According to DFT (r2SCAN), a Ga atom (with a share of the trapped electrons; neighbours O at 1.84, 1.95 and 2.05 Å; nearest metal Ga at 2.63 Å; 1.49 Å from the defect) at an O vacancy (charge 0; the missing O was bonded to 3 Ga; nearest metals Ga at 1.5 Å, Ga at 1.5 Å, Ga at 2.4 Å, Ga at 3.0 Å and Ga at 3.0 Å) in amorphous indium-gallium oxide (1:2 In:Ga) (remark: not checked against measurements; a learned potential made the glass; with the core hole its sign may differ) has an initial-state ΔBE(Ga 1s) vs. the Ga mean in the defect-free film of 0.35 eV and a defect-induced initial-state shift in the Ga 1s binding energy of the same atom of 0.24 eV.
At the DFT (r2SCAN) level, a Ga atom (bonded to 4 O; 2.90 Å from the defect) at interstitial H (charge +1; as a hydroxyl; nearest metals Ga at 2.3 Å, Zn at 2.4 Å, Zn at 2.5 Å, Zn at 2.7 Å and Ga at 2.9 Å) in a-InGaZnO (In:Ga:Zn = 1:3:2) (remark: not checked against measurements; a learned potential made the glass; includes a lasting rearrangement of the glass; without the cell's charged background, about 0.2 eV higher per unit of positive charge; with the core hole its sign may differ) shows an initial-state ΔBE(Ga 1s) vs. the Ga mean in the defect-free film of 0.14 eV and a defect-induced initial-state shift in the Ga 1s binding energy of the same atom of -0.08 eV.
According to DFT (r2SCAN), a Ga atom (bonded to 4 O; 3.91 Å from the defect) at an O vacancy with one H 4.1 Å away (charge -1; as H on metal; the missing O was bonded to 3 In and 1 Ga; the metals nearest to the vacant site are In at 1.6 Å, In at 1.7 Å, In at 2.5 Å, In at 3.3 Å and In at 3.4 Å) in amorphous In-Ga-Zn oxide (In:Ga:Zn = 4:1:1) (remark: not checked against measurements; a learned potential made the glass; it may ionize in a larger cell; metals trap two of the electrons, and in HSE06 such forms are almost never as stable as charge +1; without the cell's charged background, about 0.2 eV higher per unit of positive charge; with the core hole its sign may differ) has an initial-state ΔBE(Ga 1s) vs. the Ga mean in the defect-free film of 0.05 eV and a defect-induced initial-state shift in the Ga 1s binding energy of the same atom of 0.03 eV.
According to DFT (r2SCAN), a Ga atom (bonded to 4 O; 3.92 Å from the defect) at an O vacancy holding one H (charge -1; as H on metal; the missing O was bonded to 2 In and 1 Zn; nearest metals In at 1.8 Å, In at 1.9 Å, Zn at 2.2 Å, Ga at 3.3 Å and Zn at 3.5 Å) in amorphous InGaZnO4 quenched at 3 K/ps (remark: not checked against measurements; a learned potential made the glass; it may ionize in a larger cell; metals trap two of the electrons, and in HSE06 such forms are almost never as stable as charge +1; without the cell's charged background, about 0.2 eV higher per unit of positive charge; with the core hole its sign may differ) has an initial-state ΔBE(Ga 1s) vs. the Ga mean in the defect-free film of -0.04 eV and a defect-induced initial-state shift in the Ga 1s binding energy of the same atom of -0.04 eV.
According to DFT (r2SCAN), a Ga atom (bonded to 4 O; 3.64 Å from the defect) at an O vacancy (charge +2; the missing O was bonded to 1 In and 2 Ga; nearest metals Ga at 2.1 Å, Ga at 2.3 Å, In at 3.2 Å, In at 3.4 Å and Ga at 3.5 Å) in a-InGaZnO (In:Ga:Zn = 1:2:1) (remark: not checked against measurements; a learned potential made the glass; the structure isn't a minimum in HSE06; includes a lasting rearrangement of the glass; without the cell's charged background, about 0.2 eV higher per unit of positive charge; with the core hole its sign may differ) has an initial-state ΔBE(Ga 1s) vs. the Ga mean in the defect-free film of 0.67 eV and a defect-induced initial-state shift in the Ga 1s binding energy of the same atom of 0.45 eV.
At the DFT (r2SCAN) level, a Ga atom (bonded to 4 O; 3.53 Å from the defect) at an O vacancy (charge 0; the missing O was bonded to 1 Ga and 3 Zn; nearest metals Ga at 1.6 Å, Zn at 1.6 Å, Zn at 2.1 Å, Zn at 2.4 Å and Ga at 3.4 Å) in a-InGaZnO (In:Ga:Zn = 1:3:6) (remark: not checked against measurements; a learned potential made the glass; with the core hole its sign may differ) shows an initial-state ΔBE(Ga 1s) vs. the Ga mean in the defect-free film of -0.04 eV and a defect-induced initial-state shift in the Ga 1s binding energy of the same atom of -0.05 eV.
According to DFT (r2SCAN), a Ga atom (bonded to 5 O; 2.87 Å from the defect) at an O vacancy holding one H (charge +1; as H on metal; the missing O was bonded to 3 Ga; nearest metals Ga at 1.7 Å, Ga at 1.9 Å, Ga at 2.8 Å, Ga at 2.9 Å and Ga at 3.2 Å) in amorphous Ga2O3 (remark: not checked against measurements; a learned potential made the glass; without the cell's charged background, about 0.2 eV higher per unit of positive charge; with the core hole its sign may differ) has an initial-state ΔBE(Ga 1s) vs. the Ga mean in the defect-free film of -0.14 eV and a defect-induced initial-state shift in the Ga 1s binding energy of the same atom of -0.01 eV.
At the DFT (r2SCAN) level, a Ga atom (bonded to 5 O; 3.36 Å from the defect) at interstitial H (charge -1; as H on metal; nearest metals In at 1.8 Å, In at 1.9 Å, Ga at 2.9 Å, Ga at 3.0 Å and Ga at 3.1 Å) in a-InGaZnO (In:Ga:Zn = 3:2:1) (remark: not checked against measurements; a learned potential made the glass; usually not the lowest form at this charge; includes a lasting rearrangement of the glass; without the cell's charged background, about 0.2 eV higher per unit of positive charge; with the core hole its sign may differ) shows an initial-state ΔBE(Ga 1s) vs. the Ga mean in the defect-free film of 0.07 eV and a defect-induced initial-state shift in the Ga 1s binding energy of the same atom of 0.09 eV.
At the DFT (r2SCAN) level, a Ga atom (bonded to 4 O; 3.02 Å from the defect) at an O vacancy (charge +2; the missing O was bonded to 1 Ga and 2 Zn; nearest metals Ga at 1.9 Å, Zn at 2.6 Å, Zn at 3.0 Å, Ga at 3.0 Å and Zn at 3.6 Å) in amorphous gallium-zinc oxide (1:2 Ga:Zn) (remark: not checked against measurements; a learned potential made the glass; without the cell's charged background, about 0.2 eV higher per unit of positive charge; with the core hole its sign may differ) shows an initial-state ΔBE(Ga 1s) vs. the Ga mean in the defect-free film of -0.07 eV and a defect-induced initial-state shift in the Ga 1s binding energy of the same atom of 0.07 eV.
At the DFT (r2SCAN) level, a Ga atom (neighbours O at 1.82, 1.84 and 1.88 Å; H at 1.56 Å; nearest metal Ga at 2.98 Å; 1.56 Å from the defect) at an O vacancy holding one H (charge -1; as H on metal; the missing O was bonded to 2 In and 1 Ga; nearest metals Ga at 1.9 Å, In at 2.3 Å, In at 2.5 Å, In at 3.6 Å and Ga at 3.7 Å) in amorphous indium-gallium oxide (1:1 In:Ga) (remark: not checked against measurements; a learned potential made the glass; it may ionize in a larger cell; metals trap two of the electrons, and in HSE06 such forms are almost never as stable as charge +1; without the cell's charged background, about 0.2 eV higher per unit of positive charge; with the core hole its sign may differ) shows an initial-state ΔBE(Ga 1s) vs. the Ga mean in the defect-free film of 0.07 eV and a defect-induced initial-state shift in the Ga 1s binding energy of the same atom of 0.15 eV.
According to DFT (r2SCAN), a Ga atom (bonded to 4 O; 2.71 Å from the defect) at an O vacancy with one H 3.7 Å away (charge -1; as H on metal; the missing O was bonded to 1 In, 1 Ga and 2 Zn; the metals nearest to the vacant site are Zn at 1.6 Å, In at 2.0 Å, In at 2.2 Å, Zn at 2.3 Å and Ga at 3.0 Å) in a-InGaZnO (In:Ga:Zn = 4:2:3) (remark: not checked against measurements; a learned potential made the glass; it may ionize in a larger cell; metals trap two of the electrons, and in HSE06 such forms are almost never as stable as charge +1; without the cell's charged background, about 0.2 eV higher per unit of positive charge; with the core hole its sign may differ) has an initial-state ΔBE(Ga 1s) vs. the Ga mean in the defect-free film of 0.12 eV and a defect-induced initial-state shift in the Ga 1s binding energy of the same atom of -0.14 eV.
According to DFT (r2SCAN), a Ga atom (bonded to 5 O; 3.45 Å from the defect) at interstitial H (charge +1; as a hydroxyl; nearest metals Zn at 2.5 Å, Zn at 2.5 Å, Ga at 2.5 Å, In at 2.7 Å and In at 3.2 Å) in a-InGaZnO (In:Ga:Zn = 2:1:2) (remark: not checked against measurements; a learned potential made the glass; without the cell's charged background, about 0.2 eV higher per unit of positive charge; with the core hole its sign may differ) has an initial-state ΔBE(Ga 1s) vs. the Ga mean in the defect-free film of 0.12 eV and a defect-induced initial-state shift in the Ga 1s binding energy of the same atom of 0.05 eV.
At the DFT (r2SCAN) level, a Ga atom (bonded to 5 O; 3.44 Å from the defect) at an O vacancy (charge 0; the missing O was bonded to 1 In, 1 Ga and 1 Zn; nearest metals In at 2.3 Å, Zn at 2.3 Å, Ga at 2.6 Å, Ga at 2.6 Å and Zn at 3.2 Å) in a-InGaZnO (In:Ga:Zn = 1:4:1) (remark: not checked against measurements; a learned potential made the glass; it may ionize in a larger cell; includes a lasting rearrangement of the glass; with the core hole its sign may differ) shows an initial-state ΔBE(Ga 1s) vs. the Ga mean in the defect-free film of -0.17 eV and a defect-induced initial-state shift in the Ga 1s binding energy of the same atom of -0.10 eV.
According to DFT (r2SCAN), a Ga atom (bonded to 4 O; 2.81 Å from the defect) at interstitial H (charge -1; as H on metal; nearest metals In at 1.8 Å, In at 2.0 Å, Ga at 2.8 Å, Ga at 2.8 Å and In at 3.2 Å) in amorphous indium-gallium oxide (1:5 In:Ga) (remark: not checked against measurements; a learned potential made the glass; usually not the lowest form at this charge; includes a lasting rearrangement of the glass; without the cell's charged background, about 0.2 eV higher per unit of positive charge; with the core hole its sign may differ) has an initial-state ΔBE(Ga 1s) vs. the Ga mean in the defect-free film of 0.03 eV and a defect-induced initial-state shift in the Ga 1s binding energy of the same atom of -0.02 eV.
According to DFT (r2SCAN), a Ga atom (bonded to 4 O; 3.36 Å from the defect) at interstitial H (charge +1; as a hydroxyl; nearest metals Ga at 2.4 Å, Ga at 2.5 Å, Ga at 2.9 Å, Ga at 3.1 Å and Zn at 3.3 Å) in amorphous gallium-zinc oxide (5:1 Ga:Zn) (remark: not checked against measurements; a learned potential made the glass; without the cell's charged background, about 0.2 eV higher per unit of positive charge; with the core hole its sign may differ) has an initial-state ΔBE(Ga 1s) vs. the Ga mean in the defect-free film of 0.21 eV and a defect-induced initial-state shift in the Ga 1s binding energy of the same atom of 0.17 eV.
According to DFT (r2SCAN), a Ga atom (bonded to 5 O; 3.66 Å from the defect) at an O vacancy holding one H (charge +1; as H on metal; the missing O was bonded to 3 In and 1 Zn; nearest metals In at 2.0 Å, In at 2.1 Å, Zn at 2.5 Å, In at 2.6 Å and Zn at 3.2 Å) in a-InGaZnO (In:Ga:Zn = 2:1:3) (remark: not checked against measurements; a learned potential made the glass; without the cell's charged background, about 0.2 eV higher per unit of positive charge; with the core hole its sign may differ) has an initial-state ΔBE(Ga 1s) vs. the Ga mean in the defect-free film of 0.06 eV and a defect-induced initial-state shift in the Ga 1s binding energy of the same atom of 0.17 eV.
According to DFT (r2SCAN), a Ga atom (bonded to 5 O; to 4 O without the defect; 2.91 Å from the defect) at an O vacancy (charge +2; the missing O was bonded to 2 Ga and 1 Zn; nearest metals Zn at 2.2 Å, Ga at 2.9 Å, Ga at 3.4 Å, Ga at 3.4 Å and Zn at 3.4 Å) in amorphous gallium-zinc oxide (2:1 Ga:Zn) (remark: not checked against measurements; a learned potential made the glass; includes a lasting rearrangement of the glass; without the cell's charged background, about 0.2 eV higher per unit of positive charge; with the core hole its sign may differ) has an initial-state ΔBE(Ga 1s) vs. the Ga mean in the defect-free film of -0.09 eV and a defect-induced initial-state shift in the Ga 1s binding energy of the same atom of -0.64 eV.
According to DFT (r2SCAN), a Ga atom (bonded to 4 O; 3.51 Å from the defect) at an O vacancy holding two H (charge +2; as one H on metal and a hydroxyl; the missing O was bonded to 2 In and 2 Ga; nearest metals Ga at 1.9 Å, Ga at 2.4 Å, In at 2.5 Å, In at 3.0 Å and In at 3.4 Å) in amorphous In-Ga-Zn oxide (In:Ga:Zn = 2:3:1) (remark: not checked against measurements; a learned potential made the glass; without the cell's charged background, about 0.2 eV higher per unit of positive charge; with the core hole its sign may differ) has an initial-state ΔBE(Ga 1s) vs. the Ga mean in the defect-free film of 0.20 eV and a defect-induced initial-state shift in the Ga 1s binding energy of the same atom of -0.05 eV.
According to DFT (r2SCAN), a Ga atom (bonded to 4 O; 2.34 Å from the defect) at interstitial H (charge -1; as a hydroxyl; nearest metals Ga at 2.3 Å, Zn at 2.6 Å, Zn at 2.7 Å, Ga at 2.7 Å and Ga at 3.4 Å) in amorphous Ga-Zn oxide (Ga:Zn = 1:5) (remark: not checked against measurements; a learned potential made the glass; metals trap two of the electrons, and in HSE06 such forms are almost never as stable as charge +1; without the cell's charged background, about 0.2 eV higher per unit of positive charge; with the core hole its sign may differ) has an initial-state ΔBE(Ga 1s) vs. the Ga mean in the defect-free film of -0.19 eV and a defect-induced initial-state shift in the Ga 1s binding energy of the same atom of -0.40 eV.
According to DFT (r2SCAN), a Ga atom (bonded to 4 O; to 5 O without the defect; 1.95 Å from the defect) at an O vacancy (charge +2; the missing O was bonded to 2 Ga and 1 Zn; nearest metals Ga at 1.9 Å, Zn at 2.0 Å, Ga at 2.7 Å, Ga at 3.3 Å and Zn at 3.4 Å) in amorphous gallium-zinc oxide (1:1 Ga:Zn) (remark: not checked against measurements; a learned potential made the glass; without the cell's charged background, about 0.2 eV higher per unit of positive charge; with the core hole its sign may differ) has an initial-state ΔBE(Ga 1s) vs. the Ga mean in the defect-free film of -0.02 eV and a defect-induced initial-state shift in the Ga 1s binding energy of the same atom of -0.18 eV.
At the DFT (r2SCAN) level, a Ga atom (bonded to 5 O; 3.45 Å from the defect) at an O vacancy (charge +2; the missing O was bonded to 2 In and 1 Ga; nearest metals In at 2.0 Å, In at 2.1 Å, Ga at 2.4 Å, In at 2.9 Å and Ga at 3.4 Å) in amorphous indium-gallium oxide (2:1 In:Ga) (remark: not checked against measurements; a learned potential made the glass; includes a lasting rearrangement of the glass; without the cell's charged background, about 0.2 eV higher per unit of positive charge; with the core hole its sign may differ) shows an initial-state ΔBE(Ga 1s) vs. the Ga mean in the defect-free film of -0.20 eV and a defect-induced initial-state shift in the Ga 1s binding energy of the same atom of -0.13 eV.
According to DFT (r2SCAN), a Ga atom (with a share of the trapped electrons; neighbours O at 1.85, 1.85 and 2.00 Å; nearest metal Ga at 2.43 Å; 1.7 Å from the defect) at an O vacancy (charge 0; the missing O was bonded to 1 In and 2 Ga; nearest metals Ga at 1.1 Å, Ga at 1.7 Å, In at 2.6 Å, In at 3.0 Å and Zn at 3.3 Å) in amorphous In-Ga-Zn oxide (In:Ga:Zn = 2:1:1) (remark: not checked against measurements; a learned potential made the glass; with the core hole its sign may differ) has an initial-state ΔBE(Ga 1s) vs. the Ga mean in the defect-free film of -0.07 eV and a defect-induced initial-state shift in the Ga 1s binding energy of the same atom of 0.13 eV.